First-principles data

According to rMGGAC, Co2ZnSn [Fm-3m] (+2.4% biaxial strain in the (110) plane, other dimensions held) (remark: doubtful: the run may have ended in a false, metastable or unconverged electronic or spin state) has a magnetization M of 0.38 μB per atom.
According to WC, γ′-Ni3Al [No. 221] (+2% uniaxial strain along [001]) has a magnetization M of 0.10 μB per atom. As measured, unstrained Ni3Al (Pm-3m) has a saturation moment per atom of 0.0563 μB (magnetization measurement).
According to BLYP, CrIr3 [No. 166] has a magnetization M of 0.29 μB per atom.
At the TASK level, BaCrNiAs2 [No. 119] (remark: doubtful) shows a magnetization M of 0.40 μB per atom.
At the LAK level, BaOsRuO6 [No. 149] shows a magnetization M of 0.00 μB per atom.
At the WC level, Ba2TiMnO6 [No. 225] (on the lattice of Ba2ZrMnO6) shows a magnetization M of 0.30 μB per atom.
According to BEEF-vdW, L12 Fe3Ge has a magnetization M of 1.65 μB per atom. As measured, it has a saturation moment per atom of 1.65 μB (cubic).
According to PBEsol, CsCl-type CoSi has a magnetization M of 0.25 μB per atom.
According to r2SCAN+SOC, FeCoNi2 [No. 123] has a magnetization M of 1.48 μB per atom.
According to PBEsol+SOC, MgMn3SeTe3 [No. 5] has a magnetization M of 0.00 μB per atom.
According to LDA (VWN), D022 VPd3 (+1% biaxial strain in the (001) plane) has a magnetization M of 0.02 μB per atom.
According to HSE06, Sc2HfVO [No. 123] (remark: not the ground state) has a magnetization M of 0.47 μB per atom.
According to MS-B86bl, VPt5 [No. 65] has a magnetization M of 0.19 μB per atom.
At the vdW-DF-cx level, Heusler TiCo2Al shows a magnetization M of 0.23 μB per atom. In experiments on it, the saturation moment per atom is 0.177 μB (at 4.2 or 5 K).
According to optB86b-vdW, Hf2TaVS4Se4 [No. 12] has a magnetization M of 0.16 μB per atom.
According to r²SCAN, Co3Pt6Cu2Ni [No. 12] has a magnetization M of 0.65 μB per atom.
At the PBEsol level, RbNa2Ce3S6 [No. 12] shows a magnetization M of 0.25 μB per atom.
According to PBEsol, LaRh2NiB [No. 123] (on the lattice of ScRh2NiB) has a magnetization M of 0.00 μB per atom.
At the MS1 level, Sr2MnO3 [No. 71] shows a magnetization M of 0.54 μB per atom.
At the r²SCAN level, Nb2Co5Ni [No. 65] shows a magnetization M of 0.62 μB per atom.
According to LDA, Ti3CuZn2 [No. 99] has a magnetization M of 0.00 μB per atom.
According to PBE0, CaFeOS [No. 4] has a magnetization M of 0.00 μB per atom.
According to PBEsol, CoPt8 [No. 139] (at 15 GPa) (remark: doubtful: two programs disagree under PBEsol) has a magnetization M of 0.42 μB per atom.
At the mBEEF level, Zr2CoIr3In2 [C222] (+3% biaxial strain in the (010) plane) shows a magnetization M of 0.17 μB per atom.